{"compound": "VSI", "space_group": "Pnma, #62", "method": "r²SCAN+rVV10", "compression modulus [GPa]": 29}
{"compound": "Bi₂Sb₂TeSe₅", "space_group": "P2₁/m, #11", "method": "r²SCAN+rVV10", "compression modulus [GPa]": 23}
{"compound": "MnCo₃GaAl", "space_group": "P3m1, #156", "method": "r2SCAN meta-GGA", "compression modulus [GPa]": 168}
{"compound": "Hf₃Mn₄Ni₉", "space_group": "P3̄m1, #164", "method": "r2SCAN meta-GGA", "compression modulus [GPa]": 131}
{"compound": "SrCu₃O₄", "space_group": "Pm3̄n, #223", "method": "r²SCAN+U", "compression modulus [GPa]": 154}
{"compound": "ZnO", "space_group": "P6₃/mmc, #194", "method": "r2SCAN meta-GGA", "compression modulus [GPa]": 188, "experimental value": "ZnO (4-coordinated): bulk modulus 142.6 GPa"}
{"compound": "Ba₃Nb₁₆O₂₃", "space_group": "Cmmm, #65", "method": "r2SCAN meta-GGA", "compression modulus [GPa]": 195}
{"compound": "Sr₂MnCrAsO₃", "space_group": "P4/nmm, #129", "method": "r2SCAN meta-GGA", "compression modulus [GPa]": 91}